{"formula": "gaseous SiHFBr2⁻", "case": "doublet, anion of: dibromofluorosilane", "xc": "ωB97X-D3(BJ)", "integrated spin density on the F atom (Hirshfeld partitioning)": 0.03, "Hirshfeld Nα − Nβ for each Br atom": 0.19}
{"formula": "gaseous SiH2F(NsBu2)⁺", "case": "doublet, cation of: (di-sec-butylamino)fluorosilane", "xc": "ωB97X-D3(BJ)", "integrated spin density on the F atom (Hirshfeld partitioning)": 0.01, "Hirshfeld spin population on the di-sec-butylamido ligand": 0.93}
{"formula": "gaseous SiFCl2Br⁻", "case": "doublet, anion of: bromodichlorofluorosilane", "xc": "ωB97X-D3(BJ)", "integrated spin density on the F atom (Hirshfeld partitioning)": 0.02, "lowest Hirshfeld atomic spin density among the Cl atoms": 0.06, "most positive spin population of an individual chlorine atom from Hirshfeld analysis": 0.18, "integrated spin density on the Br atom (Hirshfeld partitioning)": 0.24}
{"formula": "gaseous GeHFCl", "case": "name: chlorofluorogermyl radical", "xc": "ωB97X-D3(BJ)", "integrated spin density on the F atom (Hirshfeld partitioning)": 0.07, "integrated spin density on the Cl atom (Hirshfeld partitioning)": 0.12}
{"formula": "gaseous SiFCl2I⁺", "case": "doublet, cation of: dichlorofluoroiodosilane", "xc": "ωB97X-D3(BJ)", "integrated spin density on the F atom (Hirshfeld partitioning)": 0.00, "lowest Hirshfeld atomic spin density among the Cl atoms": 0.01, "most positive spin population of an individual chlorine atom from Hirshfeld analysis": 0.05, "integrated spin density on the I atom (Hirshfeld partitioning)": 0.93}